Crystal & Space group & Case & Functional & Remark & Isotropic ²⁷Al hyperfine coupling a [MHz] & Axial ²⁷Al hyperfine coupling b (A∥ = a + 2b) [MHz] \\
\hline
α-Al2O3 & R-3c & Cu on Al's site, charge 0, spin 1, about C3 symmetry, nucleus: Al with 6 O at 1.84 to 1.98 Å, 3.24 Å from the atom with the most spin, mean of 3 alike & PBEsol on HSE06 geometries & the isotropic part lacks core polarization & -1.31 & 0.48 \\
aluminum nitride & - & N-on-Al antisite (NAl), charge -2, spin 1, about Cs symmetry, nucleus: Al with 4 N at 1.86 to 1.93 Å, 2.41 Å from the atom with the most spin, mean of 2 alike & DD-PBE0 on HSE06 geometries & the isotropic part lacks core polarization & 25.6 & 2.27 \\